Within ωB97M-V/SMD//B3LYP-D4, the third transition state in the aqueous cleavage of the Si-N bond of Si(OSiH3)2(NH2)-NHSiH3 (a cluster model of silicon oxynitride) by HF with HCl (3 further explicit waters, etchant at 1 mol/L, its parts already together, associative path; at this point: Si-O forms) is found to have a Si-N Wiberg bond order (bond to the leaving group) of 0.49, an intrinsic atomic orbital charge on the central Si of 1.89 e, an intrinsic atomic orbital charge on the leaving N of -0.93 e and a Si-O Wiberg bond order (forming bond) of 0.07.
Within ωB97M-V/SMD//B3LYP-D4, the second intermediate in the aqueous cleavage of the Si-N bond of SiF3-N(SiH3)2 (a cluster model of silicon nitride) by water (helped by acetic acid) (3 further explicit waters, etchant at 1 mol/L, associative path; at this point: adduct) is found to have a Si-N Wiberg bond order (bond to the leaving group) of 0.72, an intrinsic atomic orbital charge on the central Si of 1.95 e, an intrinsic atomic orbital charge on the leaving N of -1.34 e and a Si-O Wiberg bond order (new bond) of 0.68.
the second intermediate in the aqueous cleavage of the Si-N bond of Si(NHSiH3)F2-NHSiH3 (a cluster model of silicon nitride) by HF2⁻ with NH4⁺ (3 further explicit waters, etchant at 1 mol/L, its parts already together, associative path; at this point: adduct) was studied in ωB97M-V/SMD//B3LYP-D4, where its Si-N Wiberg bond order (bond to the leaving group) equals 0.82, its intrinsic atomic orbital charge on the central Si equals 1.94 e and its intrinsic atomic orbital charge on the leaving N equals -1.18 e.
the third transition structure along the Si–N scission pathway for the aqueous reaction of OH⁻ with silicon nitride modeled as a Si(OH)3-NHSiH3 cluster (1 further explicit water, etchant at 1 mol/L, associative path; at this point: Si-N breaks and H transfer) was studied in ωB97M-V/SMD//B3LYP-D4, where its Si-N Wiberg bond order (bond to the leaving group) equals 0.29, its intrinsic atomic orbital charge on the central Si equals 1.84 e and its intrinsic atomic orbital charge on the leaving N equals -0.95 e.
Within ωB97M-V/SMD//B3LYP-D4, the third transition state in the aqueous cleavage of the Si-N bond of Si(OH)2F-NHSiH3 (a cluster model of silicon nitride) by OH⁻ with N(CH3)4⁺ (3 further explicit waters, etchant at 1 mol/L, its parts already together, associative path; at this point: H transfer) is found to have a Si-N Wiberg bond order (bond to the leaving group) of 0.36, an intrinsic atomic orbital charge on the central Si of 1.86 e and an intrinsic atomic orbital charge on the leaving N of -0.94 e.
the second intermediate in the aqueous cleavage of the Si-N bond of Si(NHSiH3)2(NH2)-NHSiH3 (a cluster model of silicon nitride) by F⁻ with NH4⁺ (3 further explicit waters, etchant at 1 mol/L, its parts already together, associative path; at this point: adduct) was studied in ωB97M-V/SMD//B3LYP-D4, where its Si-N Wiberg bond order (bond to the leaving group) equals 0.67, its intrinsic atomic orbital charge on the central Si equals 1.72 e, its intrinsic atomic orbital charge on the leaving N equals -1.16 e and its Si-F Wiberg bond order (new bond) equals 0.37.
the second transition state (TS2) of H3O⁺-assisted hydrolytic cleavage of the Si–N bond in the Si3N4 cluster model Si(NH2)3–NH2 in water (4 further explicit waters, etchant at 1 mol/L, associative path; at this point: H transfer) was studied in ωB97M-V/SMD//B3LYP-D4, where its Si-N Wiberg bond order (bond to the leaving group) equals 0.82, its intrinsic atomic orbital charge on the central Si equals 1.73 e and its intrinsic atomic orbital charge on the leaving N equals -1.04 e.
Within ωB97M-V/SMD//B3LYP-D4, the first activated complex formed as H3PO4 breaks the Si–N bond of Si(OH)3–NHSiH3 (a cluster mimicking silicon nitride) in aqueous medium (6 further explicit waters, etchant at 1 mol/L, associative path; at this point: Si-O forms) is found to have a Si-N Wiberg bond order (bond to the leaving group) of 0.52, an intrinsic atomic orbital charge on the central Si of 1.86 e, an intrinsic atomic orbital charge on the leaving N of -0.95 e and a Si-O Wiberg bond order (forming bond) of 0.21.